{"formula": "two-quintuple-layer α-In₂Se₃ slab with stacking sequence AcBbA-BcCaB and both tetrahedral sides adjoining the van der Waals gap", "case": "biaxial strain of +1%, stacking sequence read from the bottom up, capital letters denote anions", "xc": "rev-vdW-DF2", "remark": "not checked against measurements; a layer's own planes slip at some shifts, so it may keep its form only by symmetry", "electrostatic potential of the top vacuum region relative to the bottom one [mV]": -6.3, "interlayer shear mode (SM) frequency for rigid layers [cm^-1]": 12.4, "out-of-plane rigid-layer mode frequency [cm^-1]": 21.4, "atom-averaged electrostatic potential of the upper layer minus that of the lower layer [mV]": -6.7}
{"formula": "polar orthorhombic (Pca21) ZrO2 with C on 6.25% of the cation sites", "case": "stress-free, one quasi-random Zr30C2O64 cell", "xc": "DFT-PBEsol", "remark": "not checked against measurements", "Hill-averaged bulk modulus [GPa]": 192, "modulus of rigidity (Hill average) [GPa]": 89}
{"formula": "Li_i in amorphous Si₄O₅N₂", "case": "charge state q = 0, lowest-energy site per supercell, averaged over supercells", "xc": "DFT-r2SCAN", "remark": "a learned potential made the glass; charge or spin leaves the guest in some cells", "Bader charge of Li [e]": 0.92, "total magnetic moment [μ_B]": 1}
{"formula": "(La, Al) co-doped Ruddlesden-Popper Sr₃Ti₂O₇ (2 La on Sr sites and 2 Al on Ti sites per 2 formula units)", "case": "lowest arrangement found, stress-free, space group Cmcm, the ideal Ruddlesden-Popper cell's axes a ≤ b", "xc": "PBEsol on r²SCAN+rVV10 geometries", "remark": "not checked against measurements", "site-averaged aa component of the Sr Born effective charge tensor [e]": 2.41, "mean Born effective charge Z*_bb of Sr [e]": 2.41, "mean Born effective charge Z*_cc of Sr [e]": 2.95, "site-averaged aa component of the La Born effective charge tensor [e]": 4.47, "mean Born effective charge Z*_bb of La [e]": 4.47, "mean Born effective charge Z*_cc of La [e]": 3.57}
{"formula": "adsorbate-free Cu(111)", "case": "surface Cu atom (bonded to 9 Cu, and to Ga of the adsorbate; level with the adsorbate-free surface's top heavy atom; one of 3 alike) beside intact adsorbed GaCl, surface coverage 1.14 nm⁻²", "xc": "r²SCAN on r²SCAN+rVV10 geometries", "Bader atomic charge q(Cu) in the electronic ground state [e]": -0.09, "Bader charge on Cu in the core-hole state, including the charge of the hole [e]": 0.40}
{"formula": "H-covered Ge(111)", "case": "loss peak (mostly the Ge-H stretch of GeH bonded to three Ge) in the infrared difference spectrum (after less before, reacting groups only, field normal to the surface, 20 cm-1 line width) of the step GeH3(g) + H* → GeH4(g) (at a surface Ge atom), 1.2 nm² cell", "xc": "r²SCAN+rVV10", "remark": "not checked against measurements; this method's intensities are noisy on Si and Ge, and weak ones by twofold or more; the product may have lower forms", "I_IR lost per cell (one line of equal height) [km/mol]": 27}
{"formula": "reaction Cu(P(CH3)3)(acac)* + H* → Cu(P(CH3)3)* + Hacac* on Al-terminated θ-CuAl2(001)", "case": "Hacac: acetylacetone (enol), acac: acetylacetonate", "xc": "harmonic transition-state theory on rev-vdW-DF2", "remark": "this method missed its lab check on barriers; a bond is so stretched that an adsorbate may be little more than its pieces; the barrier may be far too high, as the path may not begin at the reactant's lowest pose; probably too high; only an estimate, as no saddle converged", "log10 k_fwd (s⁻¹ per site, unit coverages) at 200 °C": -3.0, "log10 k_fwd (s⁻¹ per site, unit coverages) at 300 °C": 0.2, "log10 k_fwd (s⁻¹ per site, unit coverages) at 400 °C": 2.5}
{"formula": "loss of one H atom from adsorbed CH₃CCHCCH₃ to the surface, forming CH₃CCHCCH₂* and H*, on Al-terminated RuAl(100)", "xc": "r²SCAN+rVV10//rev-vdW-DF2", "remark": "the same calculation in rev-vdW-DF2 missed its lab check", "intrinsic activation energy of the surface step, from the adsorbed reactant [eV]": 1.39}